First-principles data

Fe5RuIr6 (No. 71); r2SCAN; occupation n_3d per Fe atom: 6.5; barycentre of the filled part of the Fe 3d band referenced to the Fermi energy: -3.51 eV; occupation n_4d per Ru atom: 7.2; barycentre of the filled part of the Ru 4d band referenced to the Fermi energy: -3.50 eV; occupation n_5d per Ir atom: 8.0; barycentre of the filled part of the Ir 5d band referenced to the Fermi energy: -3.40 eV
C14H15NO5 (P-1); r²SCAN+rVV10; occupation n_2p per C atom: 2.7; normalized first moment of the occupied C 2p projected density of states about the VBM: -5.24 eV; occupation n_1s per H atom: 0.7; normalized first moment of the occupied H 1s projected density of states about the VBM: -5.54 eV; occupation n_2p per O atom: 4.4; normalized first moment of the occupied O 2p projected density of states about the VBM: -4.28 eV
MnV(PO4)2F2 (No. 2); r²SCAN+U; occupation n_3d per Mn atom: 4.8; normalized first moment of the occupied Mn 3d projected density of states about the VBM: -2.97 eV; occupation n_3d per V atom: 2.7; normalized first moment of the occupied V 3d projected density of states about the VBM: -4.56 eV; occupation n_3p per P atom: 1.0; normalized first moment of the occupied P 3p projected density of states about the VBM: -5.22 eV
Cs2CuMnS4 (No. 70); r²SCAN+rVV10; occupation n_5p per Cs atom: 6.0; normalized first moment of the occupied Cs 5p projected density of states about the VBM: -8.37 eV; occupation n_3d per Cu atom: 9.5; normalized first moment of the occupied Cu 3d projected density of states about the VBM: -2.63 eV; occupation n_3d per Mn atom: 5.4; normalized first moment of the occupied Mn 3d projected density of states about the VBM: -3.26 eV